Calculated properties

monoclinic HfO$_{2}$ (P2$_{1}$/c), complex formed by a Nb-on-Hf substitution and a N-on-O substitution, charge -1, spin 1/2, on the O site with 4 Hf at a mean 2.20 Å, about C1 symmetry, nucleus: Hf with 6 O at 2.06 to 2.25 Å and 1 N at 2.12 Å, 3.34 Å from the atom with the most spin, mean of 2 alike by DD-PBE0 on HSE06 geometries → Voronoi atomic spin population ρ 0.008 electrons
4H-SiC, complex formed by an O-on-C substitution and a Ga-on-Si substitution, 4H polytype, charge 0, spin 1/2, on the hexagonal site of Si and the quasi-cubic site of C, about C1 symmetry, nucleus: Si with 4 C at 1.88 to 1.89 Å, 2.9 Å from the atom with the most spin by HSE06 → Voronoi atomic spin population ρ 0.029 electrons, s-orbital spin population in the atom's PAW sphere 0.003 electrons, net p-electron spin within the atom's projector augmented-wave sphere 0.002 electrons, d-projected spin magnetization within the atom's PAW sphere 0.007 electrons
GaP, complex formed by a Si-on-Ga substitution and an O-on-P substitution, charge +1, spin 1/2, about Cs symmetry, nucleus: Ga with 4 P at 2.36 to 2.38 Å, 3.8 Å from the atom with the most spin, mean of 2 alike by PBEsol on HSE06 geometries (remark: this charge is never the stable one) → Voronoi atomic spin population ρ 0.012 electrons